DFT results

crystal & system & method & remark & result \\
\hline
NH2/NH-terminated β-Si3N4(0001) with 6.0 NH2 nm⁻² and 6.0 NH nm⁻² & N atom (bonded to H, and to N of the surface; accepting 2 H bonds from N) of intact adsorbed NH, 0.67 nm⁻² coverage & r2SCAN ΔSCF on r2SCAN+rVV10 geometries & its lab check passed, but had no case like this; at best metastable, as a reacted form is lower & nitrogen 1s ionisation energy referred to the adsorbate-free surface's vacuum level after calibration against a single measured line 401.57 eV; N 1s core-level shift with respect to the substrate line 1.15 eV; N 1s initial-state shift vs. the substrate line 0.43 eV; screening component of the substrate-referenced nitrogen 1s binding-energy shift 0.72 eV \\
bare (0001)-oriented ruthenium surface & N atom (bonded to O, and to 3 Ru of the surface) of intact adsorbed NO, 0.99 nm⁻² coverage & PBEsol ΔSCF on r2SCAN+rVV10 geometries & - & binding energy of the N 1s photoemission line (zero at the Fermi level, calibrated using one measured line) 400.03 eV \\
TiN(100) (clean surface) & surface N atom (bonded to 5 Ti, and to Si of the adsorbate; level with the adsorbate-free surface's top heavy atom) beside intact adsorbed Si2H6, 0.86 nm⁻² coverage & r2SCAN ΔSCF on r2SCAN+rVV10 geometries & its lab check passed, but had no case like this & binding energy of the N 1s photoemission line (zero at the Fermi level, calibrated using one measured line) 397.49 eV; N 1s core-level shift with respect to the substrate line 0.28 eV; N 1s initial-state shift vs. the substrate line 0.03 eV; screening component of the substrate-referenced nitrogen 1s binding-energy shift 0.25 eV \\
Si(100)-(2×1), with one H on each dimer atom & N atom (in C6H19AlN3; bonded to 2 C and Al; one of 2 alike) of reacted Al(NMe2)3 (turned into C6H19AlN3 (with H from the slab, on Si)), coverage 0.85 per nm² & HSE06 ΔSCF on r2SCAN+rVV10 geometries & its lab check passed, but had no case like this; other products may be lower & nitrogen 1s ionisation energy referred to the adsorbate-free surface's vacuum level after calibration against a single measured line 402.32 eV \\
F-terminated amorphous HfO2 (6.7 F nm⁻²) & N atom (bonded to 2 H and C, and to Hf of the surface) of intact adsorbed aniline, 0.84 nm⁻² coverage & PBEsol ΔSCF on r2SCAN+rVV10 geometries & its lab check passed, but had no case like this; one small patch, and a learned potential made the glass; the surface is metastable, as it has a lower form & nitrogen 1s ionisation energy referred to the adsorbate-free surface's vacuum level after calibration against a single measured line 406.52 eV \\
clean Si-Co-Si trilayer-terminated CoSi2(111) & N atom (bonded to 2 C and Zr, and to Si of the surface; one of 3 alike) of intact adsorbed Zr(NMe2)4, 0.91 nm⁻² coverage & PBEsol ΔSCF on r2SCAN+rVV10 geometries & its lab check passed, but had no case like this & binding energy of the N 1s photoemission line (zero at the Fermi level, calibrated using one measured line) 399.06 eV \\
GaN(0001) with 3/4 ML of F (1 ML = one per top-layer Ga atom) & surface N atom (bonded to 4 Ga; 2.6 Å below the surface's top heavy atom; one of 5 alike) & HSE06 ΔSCF on r2SCAN+rVV10 geometries & its lab check passed, but had no case like this; the slab has an unscreened polarization field & N 1s ionization potential (IP, relative to vacuum, aligned to one experimental line) 403.95 eV \\
(110) surface of molybdenum with a 2×1 superstructure of oxygen in threefold hollows at half-monolayer coverage & N atom (bonded to 2 C, and to 2 Mo of the surface) of intact adsorbed pyridine, 0.89 nm⁻² coverage & RPBE ΔSCF on r2SCAN+rVV10 geometries & its lab check passed, but had no case like this & binding energy of the N 1s photoemission line (zero at the Fermi level, calibrated using one measured line) 399.21 eV \\
OH-terminated α-cristobalite SiO2(101) bearing 4.9 single Si–OH groups per square nanometer & N atom (in Cl2H2HfN; bonded to 2 H and Hf; accepting an H bond from O) of the adsorbed product of the step O-HfCl3* + NH3 → O-HfCl2(NH2)* + HCl (earlier: HfCl4 binds at O-H and loses Cl as HCl), 0.61 nm⁻² coverage & r2SCAN ΔSCF on r2SCAN+rVV10 geometries & its lab check passed, but had no case like this; the product may have lower forms & nitrogen 1s ionisation energy referred to the adsorbate-free surface's vacuum level after calibration against a single measured line 403.90 eV \\
gaseous (tert-butylimido)tris(ethylmethylamido)tantalum (Ta(NtBu)(NEtMe)3) & N atom (bonded to C and Ta), one molecule in free space & RPBE ΔSCF on r2SCAN+rVV10 geometries & its lab check passed, but lacked some of these elements & N 1s ionization potential (IP, relative to vacuum, aligned to one experimental line) 401.47 eV; N 1s chemical shift referenced to the nitrogen atom bonded to 3 H in the free NH3 molecule -4.05 eV \\
bare (111)-oriented iridium surface & N atom (in FN; bonded to F, and to Ir of the surface) of reacted NF3 (split into FN (on Ir) and 2 × F (on Ir)), 0.98 nm⁻² coverage & PBEsol ΔSCF on r2SCAN+rVV10 geometries & its lab check passed, but had no case like this; other products may be lower & binding energy of the N 1s photoemission line (zero at the Fermi level, calibrated using one measured line) 398.40 eV \\
RuAl(110) (clean surface) & N atom (in H4NSi3; bonded to 3 Si) of reacted trisilylamine (split into H4NSi3 (on Al and Ru) and 5 × H (on Ru)), 1.00 nm⁻² coverage & r2SCAN ΔSCF on r2SCAN+rVV10 geometries & its lab check passed, but had no case like this; other products may be lower & binding energy of the N 1s photoemission line (zero at the Fermi level, calibrated using one measured line) 396.25 eV \\